Computed values

Formula & Space group & Case & Method & Remark & Result \\
\hline
4H-SiC & P63mc & B on Si's site next to Mg on Si's site, 4H polytype, charge -2, C1 symmetry, atom: the defect's B, with 4 C as neighbours & DFT-r2SCAN & - & single-atom spring constant k$_{max}$ along the stiffest direction with all other atoms clamped 18.8 eV/Å²; on-site IFC (intermediate axis, other atoms fixed) 15.1 eV/Å²; on-site IFC (softest axis, other atoms fixed) 10.9 eV/Å² \\
ZrHfO$_{4}$ & Pc & Si$_\text{Hf}$–Si$_\text{Hf}$ complex, polar orthorhombic phase, Hf and Zr in alternate (001) planes, charge -1, spin 1/2, about C1 symmetry, nucleus: Hf with 7 O at 2.10 to 2.24 Å, 3.68 Å from the atom with the most spin & DFT-HSE06 & this charge is never the stable one & Voronoi spin population of the atom 0.007 electrons; atomic d spin population ρ$_{d}$ (PAW sphere) 0.006 electrons \\
theta-Al$_{2}$O$_{3}$ & - & V$_\text{O}$–H$_\text{i}$ complex, charge 0, spin 1/2, on the O site with 3 Al at a mean 1.79 Å, about Cs symmetry, nucleus: O with 3 Al at 1.76 to 1.86 Å, 1.76 Å from the atom with the most spin, mean of 2 alike & r²SCAN on HSE06 geometries & this charge is never the stable one & ¹⁷O quadrupolar coupling constant C$_{Q}$ 2.55 MHz; Voronoi spin population of the atom 0.041 electrons \\
cubic GaP & F$\bar{4}$3m & Ga PKA, single 27.1 eV recoil along [-1 0.15 0.55] in a 144-atom cell at 0 K, 4-fold P coordination, launched 46° from the vector to a bonded neighbour, initial line of flight passing 1.1 Å from the P atom 4.4 Å ahead & r²SCAN molecular dynamics & - & potential energy relative to the perfect crystal at 654.74 fs 13.42 eV; potential energy relative to the perfect crystal at 978.23 fs 11.36 eV \\
InP & - & Be$_\text{In}$–Mg$_\text{In}$ complex, minimum-energy configuration at every charge state & DFT-r2SCAN & - & lowest eigenvalue of the elastic dipole tensor in charge state 0 (positive for lattice expansion) -8.9 eV; intermediate eigenvalue of the elastic dipole tensor in charge state 0 (positive for lattice expansion) -4.4 eV; maximum eigenvalue of the elastic dipole tensor P$_{ij}$ for q = 0 (positive = expansive) -1.6 eV \\
Ge dangling bond back-bonded to three Si atoms near the SiO$_{2}$/relaxed Si$_{0.75}$Ge$_{0.25}$(001) interface & - & 0.5 Å into the Si0.75Ge0.25 from interface 2, total charge 0, reaction: Ge• + H2O → Ge-OH + H & r²SCAN+rVV10 & one path at one site in one model; the released atom ends up bonded, not free; an end point may not be fully relaxed; not checked against measurements & E$_{a}$,fwd 1.78 eV \\
one N atom on free-standing monolayer h-BN with a divacancy & - & where it lands & RPBE-D3(0) on r²SCAN+rVV10 geometries & bonds of the sheet break open & total m$_{spin}$ 1 μB; size of the largest atomic magnetic moment antiparallel to the main moment, integrated over its PAW sphere 0.42 μB; largest magnitude among the atomic moments, PAW sphere 0.54 μB \\
a single Pd adatom on monolayer 1T-ZrS2 & - & - & HSE06//r²SCAN+rVV10 & the same calculation in r2SCAN+rVV10 missed its lab check on barriers & ΔE$_{hop}$, easy direction 0.690 eV \\
V_Si near the interface of HfO$_{2}$/SiO$_{2}$ on Si(001) & - & interface 1: upper (001) face of Si next to SiO$_{2}$, distance into Si: 7.2 Å, site coordination: 4 Si & DFT-HSE06 & one site in one model; one charge is only metastable; a nearby site is lower; a lower state of another sort isn't counted; this method missed its lab check & ε(+2/+1) − E$_{VBM}$, Si -0.12 eV; trap level depth E$_{c}$ − E$_{t}$ for the +2/+1 transition, relative to E$_{c}$ of silicon 1.25 eV; thermodynamic transition level ε(+2/+1) relative to the valence band maximum of amorphous SiO$_{2}$ 3.85 eV; separation between the amorphous SiO$_{2}$ conduction-band edge and the +2/+1 trap level, E$_{C}$ − E$_{t}$ 3.62 eV; thermodynamic transition level ε(+2/+1) relative to the valence band maximum of amorphous HfO$_{2}$ 3.09 eV; separation between the amorphous HfO$_{2}$ conduction-band edge and the +2/+1 trap level, E$_{C}$ − E$_{t}$ 2.46 eV \\
SiO2 on the polar faces of 4H-SiC & - & Si atom (bonded to 3 O at 1.64 to 1.66 Å and 1 Si at 2.59 Å; 1.9 Å from the defect's centre; 2.1 Å into the amorphous SiO2 from the interface at the Si face (0001) of 4H-SiC) at an O vacancy with added F (charge -1; 0.8 Å into the amorphous SiO2 from the interface at the Si face (0001) of 4H-SiC) in a stack & r²SCAN ΔSCF on HSE06 geometries & atoms' shifts narrowly missed their lab check; one small model of the interface; the passivant doesn't stay bonded at the defect; the frozen core made Si's shifts 12% too large in test molecules; includes this model's interface dipole & Si 2p CLS vs. the mean BE inside defect-free 4H-SiC 1.03 eV \\
gaseous EtOH & - & name: ethanol & binary-encounter-Bethe (BEB) theory on G0W0 levels//ωB97X-D3(BJ) & not checked against measurements & peak position of the electron-impact ionization cross section 81 eV \\
free-standing rock-salt (Fm-3m) ZnO(110) slab with 10 cation layers & - & 2×2 in-plane cell, uptake of 5 H$_{2}$O per face per 51 Å² & r²SCAN+rVV10 & not checked against measurements & ⟨d$_{M}$–OH⟩ for surface μ_2-OH 2.01 Å; mean Bader charge q$_{B}$ of surface OH species shared by 2 metal centres -0.68 e; ⟨d$_{M}$–OH⟩ for surface μ_4-OH 2.14 Å; mean Bader charge q$_{B}$ of surface OH species shared by 4 metal centres -0.68 e; average Bader charge q of non-cation-bound H$_{2}$O at the surface -0.02 e \\
Al$_{2}$O$_{3}$ layer on the 4H-SiC(0001) surface & - & Al atom (bonded to 2 O at 1.77 to 1.94 Å, 1 C at 1.98 Å and 1 Al at 2.62 Å; 1.5 Å from the defect's centre; 1.2 Å into the amorphous Al2O3 from the interface at the C face (000-1) of 4H-SiC) at an O vacancy (charge 0; 1.8 Å into the amorphous Al2O3 from the interface at the C face (000-1) of 4H-SiC) in a stack & DFT-HSE06 & one small model of the interface & net charge on Al from ground-state IAO population analysis 0.74 e \\
a-In$_{2}$O$_{3}$ & - & O atom (bonded to 3 In; 3.96 Å from the defect) at an O vacancy holding two H (charge 0; as two H on metals; the missing O was bonded to 4 In; nearest metals In at 2.1 Å, In at 2.2 Å, In at 2.4 Å, In at 2.9 Å and In at 3.9 Å) & DFT-r2SCAN & such values missed their lab check; a learned potential made the glass & NQCC C_Q for ¹⁷O 4.76 MHz; EFG asymmetry parameter η 0.46 \\
tetragonal NbP & I4$_{1}$md & NbAs-type, (001)[110] shear, other stress components relaxed & DFT-r2SCAN & not checked against measurements & engineering shear strain γ$_{m}$ corresponding to the stress maximum 21 % \\
low-density amorphous InGaZnO$_{4}$ (5.24 g/cm³) & - & O atom (bonded to 2 In and 1 Ga; 3.15 Å from the defect) at an O vacancy (charge +2; the missing O was bonded to 1 In and 2 Ga; nearest metals Ga at 2.0 Å, In at 2.6 Å, Zn at 2.8 Å, Ga at 2.8 Å and Ga at 3.2 Å) & HSE06 on r²SCAN geometries & such values missed their lab check; a learned potential made the glass; includes a lasting rearrangement of the glass & NQCC C_Q for ¹⁷O 4.58 MHz \\
β-Si$_{3}$N$_{4}$ & - & O$_\text{N}$–V$_\text{N}$ complex, on N bonded to 3 Si at 1.73 Å on average and N bonded to 3 Si at 1.74 Å on average, magnetization 0 μB per cell at charge +2 and 1 μB per cell at charge +1, not the lowest-energy form at charge +1 & r²SCAN + one-dimensional multiphonon theory with HSE06 coupling & one charge is never the lowest (negative U); the pair isn't bound at some charges; other routes probably dominate; such values missed their lab check badly, and real capture can be far faster & direct multiphonon hole capture cross-section at room temperature, charge state +1 1.2e-24 cm² \\
amorphous oxide of Ga and Zn in the atomic ratio 1:2 & - & Ga atom (neighbours O at 1.89, 1.91, 1.95, 1.98 and 1.99 Å; nearest metal Zn at 2.76 Å; 4.26 Å from the defect) at an O vacancy holding one H (charge 0; as H on metal; the missing O was bonded to 1 Ga and 3 Zn; nearest metals Ga at 2.0 Å, Zn at 2.0 Å, Zn at 2.3 Å, Zn at 2.4 Å and Ga at 3.6 Å) & DFT-r2SCAN & not checked against measurements; a learned potential made the glass; this method's Ga and In couplings were 30 to 70% too small in two measured radicals; the isotropic part lacks core polarization; this form is never the stable one in HSE06 & ⁶⁹Ga isotropic hyperfine coupling constant 38.8 MHz; ⁶⁹Ga principal hyperfine coupling (smallest in magnitude) 37.1 MHz; intermediate-magnitude principal value of the ⁶⁹Ga hyperfine tensor 37.5 MHz; principal ⁶⁹Ga hyperfine coupling constant of largest magnitude 41.7 MHz \\
F diffusion along the symmetric tilt grain boundary of hcp Ru with boundary plane (11$\bar{2}$4) and tilt axis [1$\bar{1}$00] & - & - & RPBE & the same calculation in r2SCAN missed its lab check & segregation energy referenced to the solute's lowest-energy site in bulk Ru (negative values favor segregation) -1.76 eV \\
the reaction CH3C(CH)CH3* → CH3CCH3* + CH* on Mo/Si-terminated tetragonal MoSi2(110) & - & - & harmonic transition-state theory on optB88-vdW//rev-vdW-DF2 & the same calculation in rev-vdW-DF2 missed its lab check on barriers; the barrier may be too low, as DFT didn't follow the whole path & log10 of the forward rate coefficient in s⁻¹ at 200 °C 7.5; log10 of the forward rate coefficient in s⁻¹ at 300 °C 8.6; log10 of the forward rate coefficient in s⁻¹ at 400 °C 9.5; log10 of the backward rate constant in site⁻¹ s⁻¹ at 300 °C and unit coverages 3.5 \\
monoclinic HfO2 & P21/c & Ba on Hf's site next to Ba on Hf's site, charge -1, spin 1/2, about C1 symmetry, nucleus: Hf with 7 O at 2.03 to 2.23 Å, 6.57 Å from the atom with the most spin & DD-PBE0 on HSE06 geometries & this charge is never the stable one; the isotropic part lacks core polarization & isotropic component of the ¹⁷⁷Hf hyperfine tensor 3.06 MHz; ¹⁷⁷Hf anisotropic hyperfine parameter b (A∥ = a + 2b) 0.23 MHz \\
rutile SnO$_{2}$ with 2.3 substitutions per nm² (2 Br for one O) on its originally clean (110) facet & - & reaction O(surface) + 2 HBr(g) → 2 Br(surface) + H2O(g), 1.29 nm^2 surface supercell & RPBE//r²SCAN+rVV10 & not checked against measurements; sensitive to the slab's thickness & avg. reaction energy, zero to current coverage -1.41 eV; average ΔE of reaction over the coverage range from 1.6 per nm² to the present coverage -1.13 eV \\
amorphous In-Ga-Zn-O (In:Ga:Zn = 2:1:2) & - & Zn atom (bonded to 4 O at 1.98 to 2.10 Å), undefected host, quenched structure no. 6 & DFT-r2SCAN & such values missed their lab check; a learned potential made the glass & ⁶⁷Zn quadrupolar coupling constant C_Q 6.8 MHz; EFG asymmetry parameter η 0.23 \\
amorphous oxide of In and Ga in the atomic ratio 1:5 & - & O atom (of a hydroxyl; neighbours Ga at 2.02 Å (which has 5 O), Ga at 2.15 Å (5 O), In at 2.32 Å (6 O); H at 0.991 Å; 0.99 Å from the defect) at interstitial H (charge +1; as a hydroxyl; nearest metals Ga at 2.5 Å, Ga at 2.6 Å, In at 2.8 Å, Ga at 2.8 Å and Ga at 2.8 Å) & r²SCAN with a full core hole & such values missed their lab check; a learned potential made the glass; includes a lasting rearrangement of the glass & E$_{onset}$(with defect) − E$_{onset}$(without defect) for the same atom's O K-edge absorption 1.61 eV; centre-of-gravity shift of the O K-edge absorption spectrum with respect to the same atom in the defect-free cell 0.53 eV \\
Hf$_{2}$Si$_{2}$O$_{5}$N$_{2}$ (amorphous) & - & reaction Si-O + NH3 → Si-NH2 + H-O of one molecule with one Si-O bond, selected typical bond: 1.6 Å, target Si coordination: 2 O and 2 N, leaving O coordination: 1 Si and 2 Hf, angles to the bond at that O: 94°, 154° & rev-vdW-DF2 on r²SCAN+rVV10 geometries & the same calculation in r2SCAN+rVV10 missed its lab check on reaction energies; a learned potential made the glass; other bonds change too; the search is unsure in glasses with a metal & energy change on reaction, starting from the free gas and the gas-free glass (negative when favoured) 1.11 eV \\
reaction Rh(MeCp)* → Rh* + (MeCp)* on Rh(211) & - & - & harmonic transition-state theory on rev-vdW-DF2 & this method missed its lab check on barriers; an adsorbate's ring lies on the surface, and has nearly left its metal & log10 of the forward rate coefficient in s⁻¹ at 200 °C 7.5; log10 of the forward rate coefficient in s⁻¹ at 300 °C 8.3; log10 of the forward rate coefficient in s⁻¹ at 400 °C 8.9 \\
RuTi & Pm-3m & Be migration by the vacancy mechanism, on Ru's site, paired with a vacancy of Ru, rich limits set by the pure elements or spontaneous vacancies, ignoring other compounds & PBEsol on r²SCAN geometries & the same calculation in r2SCAN missed its lab check; a structure wasn't relaxed in its final electronic state; an upper bound; diffusion in real samples may be far faster & E$_{a}$ for diffusion, equilibrium c$_{v}$, Ru-rich 6.62 eV; E$_{a}$ for diffusion, equilibrium c$_{v}$, Ti-rich 5.11 eV \\
p(2×2)-O/Ir(111) (0.25 ML, fcc hollow) & - & C atom (bonded to 3 C, and to O of the surface) of intact adsorbed (1,3-cyclohexadiene)(methylcyclopentadienyl)iridium, 0.98 nm⁻² coverage & r²SCAN on r²SCAN+rVV10 geometries & partly dissociated, with a bond stretched by over 18%; a bond of the surface opens & ground-state partial charge on C from Bader analysis 0.49 e; Bader charge on C in the core-hole state, including the charge of the hole -0.57 e; change in adsorbate Bader electron population from the ground state to the core-hole state (overestimates electron transfer) 1.11 \\
elementary step Si(CH$_{3}$)$_{3}$(N(C(CH$_{3}$)(NCH$_{3}$))(CH$_{3}$))* → Si(CH$_{3}$)$_{2}$(N(C(CH$_{3}$)(NCH$_{3}$))(CH$_{3}$))* + CH$_{3}$* on a Ni(111) slab & - & - & RPBE//rev-vdW-DF2 & - & transition-state energy referenced to the vapor-phase reactant 2.15 eV \\
interstitial H in amorphous In-Sn-Zn oxide (In:Sn:Zn = 1:1:1) & - & 150-atom sample no. 1, Fermi level at the conduction band minimum, against ½H2 & DD-PBE0 & a learned potential made the glass; not checked against measurements; includes a lasting rearrangement of the glass & ΔE$_{f}$ of OH adjacent to two trapped electrons at its lowest-energy site (q = -1) 0.10 eV \\
OH/H-terminated Si(100)-(2×1) (one of each per dimer, all OH on the same side of the dimer row) & - & surface Si atom (bonded to O and 2 Si, and to C of the adsorbate; 1.4 Å below the adsorbate-free surface's top heavy atom) beside reacted C2H2 (inserted into a surface Si-Si bond), 0.85 nm⁻² coverage & r²SCAN on r²SCAN+rVV10 geometries & the surface is metastable, as it has a lower form; other products may be lower & ground-state partial charge on Si from Bader analysis 1.55 e; Bader charge on Si in the core-hole state, including the charge of the hole 0.52 e \\
GaAs & - & Cu$_\text{Ga}$–Sn$_\text{Ga}$ complex, charge -1, atom: Sn with 4 As at 2.58 to 2.61 Å, part of the defect & PBEsol ΔSCF on r²SCAN geometries & such values missed their lab check, which had only other elements; one k-point can split like atoms by about 0.3 eV & Sn 3d XPS chemical shift vs. Sn on the Ga site (q = +1) -0.56 eV \\